an SnS-type monolayer of SnGeSSe (Ge and Se above, Sn and S below), in a form with no polar shift, on its own relaxed lattice
functional: r²SCAN
remark: not checked against measurements
energy relative to the polar form: 131.55 meV per 4-atom cell

an SnS-type monolayer of SnSiTe2 (Si and Te above, Sn and Te below), in a form that is relaxed from a start with the two planes slid opposite ways, and the metals close together between the chalcogens, on the polar form's lattice
functional: GGA-PBEsol
remark: not checked against measurements
energy relative to the polar form: -186.66 meV per 4-atom cell